{"formula": "beta-silicon nitride", "sg": "P6₃/m", "case": "complex of a C dopant on a Si site and a Ge dopant on a Si site, C1-symmetric defect with net charge -1", "xc": "HSE06 at r²SCAN's lattice", "remark": "the defect has a further local mode, which wasn't calculated", "mean distance from C to 3 N neighbours (for the defect's C) [Å]": 1.440}